We ran r2SCAN with HSE06 band edges on Ni2Ge on BAs(001) (remark: this method failed a lab check: a barrier's change between two contacts on one III–V crystal; this method failed a lab check: a barrier's change between two nitrides or other such compounds on Si or Ge) and found that its electron barrier is 1.41 eV and its hole barrier is 0.35 eV.
When an amorphous Si₀.₆Al₀.₄O₁.₈/GaN gate stack is calculated with dielectric-dependent PBE0 (remark: a learned potential made the glass), the calculated insulator gap is 8.708 eV.
When the junction between AlGaAs (Al fraction 0.4375) and GaAsP (P fraction 0.125), (001) orientation, at the in-plane lattice constant of GaAs is calculated with HSE06 with spin–orbit coupling, the electron barrier from the first layer into the second is -0.294 eV, the hole barrier from the first layer into the second is -0.221 eV, the calculated first layer's gap is 1.916 eV and the calculated second layer's gap is 1.401 eV.
We ran r2SCAN with HSE06's opening on SiO₂(amorphous)/HfO₂(largely crystalline) with a layer of 75% Ba–25% Cs mixed oxide (remark: a learned potential made the glass) and found that its calculated slab gap is 4.355 eV.
Experimentally, CaO (NaCl type, Fm-3m) has a band gap of 7.0 eV (approximate value). We ran dielectric-dependent hybrid r2SCAN on CaO (burnt lime) (#225) and found that its calculated band gap is 6.74 eV.
When a Ba₂CaWO₆(101)/TiS₂(0001) junction is calculated with r2SCAN+rVV10 with HSE06 band edges, the valence offset (film less substrate) is -0.44 eV and the conduction offset (film less substrate) is 3.19 eV.
When an amorphous Ge₀.₇Zr₀.₃O₂/GaN gate stack is calculated with r2SCAN with hybrid band edges (remark: a learned potential made the glass; this method failed a lab check: barrier for electrons), the electron barrier is 1.368 eV.
When the rhombohedral InSe(0001)/SrWO₄(112) interface is calculated with r2SCAN+rVV10, the work of separation is 0.31 J/m², the shortest distance across is 2.89 Å and the interface dipole is -0.14 eV.
When P63mc CdSe(0001)A on R-3c Ga2O3(0001) is calculated with r2SCAN+rVV10, the work of separation is 1.01 J/m², the shortest distance across is 2.34 Å and the interface dipole is -0.45 eV.
We ran HSE06 with spin–orbit coupling on the junction between Zn₀.₇₅Mg₀.₂₅S₀.₀₆₂₅Te₀.₉₃₇₅ and InAs, (110) orientation, at the in-plane lattice constant of InAs (remark: this method failed a lab check: barrier for electrons) and found that its electron barrier from the first layer into the second is -1.507 eV.
When the PtTeSe/PdS₂ vdW heterojunction is calculated with HSE06 with r2SCAN's spin-orbit shift, the calculated lower sheet's gap is 2.214 eV and the calculated upper sheet's gap is 1.131 eV.
When TiPdGe/Si(110) is calculated with r²SCAN, the interface energy is 0.55 J/m².
We ran r2SCAN+rVV10 on the MgF₂(100)/WC(10-10) interface (remark: an idealized interface; this method failed its lab check) and found that its inverse interface capacitance with relaxed ions is -1.6 m²/F and its added equivalent oxide thickness with relaxed ions is -0.5 Å.
We ran r2SCAN with HSE06 band edges on Yb on H-terminated diamond(110) (remark: this method failed its lab check) and found that its electron barrier is 4.11 eV and its hole barrier is 1.19 eV.
We ran r2SCAN+rVV10 on the Sb₂Te₃/Mo₀.₅W₀.₅Se₂ vdW heterojunction and found that its binding energy is 15.89 meV/Å², its spacing is 3.616 Å and its interface dipole is 0.011 eV.
When Cu(001) on top of MnP-structured NiGe(111) is calculated with r2SCAN+rVV10, the work of separation is 2.77 J/m², the work of adhesion (at most twice the metal's surface energy) is 2.77 J/m², the contact angle is 68 degrees and the spacing is 1.78 Å.
When CuS/GaSb(100) is calculated with r²SCAN, the interface energy is 0.23 J/m².
When Pd₃B/GaAs(100) is calculated with r²SCAN, the interface energy is 0.58 J/m².
When Hg0.6875Cd0.3125S0.8125Se0.1875/MgSe on GaSb(001) is calculated with HSE06 with spin–orbit coupling, the electron barrier from the first layer into the second is 2.002 eV, the hole barrier from the first layer into the second is 0.787 eV, the calculated first layer's gap is 0.574 eV and the calculated second layer's gap is 3.363 eV.
When the CoSi(100)/LiI(100) interface is calculated with r2SCAN+rVV10 (remark: this method failed a lab check: work of separation), the work of separation is 0.71 J/m².
When Fm-3m LaP(100) on P-4m2 AlGaAs2(100) [zincblende (110)] is calculated with r2SCAN+rVV10, the work of separation is 0.76 J/m², the shortest distance across is 2.41 Å and the interface dipole is -0.79 eV.
We ran r2SCAN with HSE06 band edges on FeNi on 4H-SiC(0001) (remark: this method failed its lab check) and found that its electron barrier is 1.44 eV and its hole barrier is 1.70 eV.
When VPt₃/Si(111) is calculated with r²SCAN, the interface energy is -0.97 J/m².
When the junction between AlGaP (Al fraction 0.0625) and AlGaP (Al fraction 0.6875), (001) orientation, at the in-plane lattice constant of Al₀.₆₈₇₅Ga₀.₃₁₂₅P is calculated with HSE06 with spin–orbit coupling, the electron barrier from the first layer into the second is -0.332 eV, the hole barrier from the first layer into the second is 0.385 eV, the calculated first layer's gap is 2.185 eV and the calculated second layer's gap is 2.237 eV.